According to r2SCAN with HSE06 band edges, Al_Zr in Zr₃O₃N₂ [Cmcm] (4c position, (x, y, z) = (0, 0.19, 0.25)) (remark: further charges may be stable) has a unpaired electrons (charge 0) of 1 and a unpaired electrons (charge -1) of 0.00.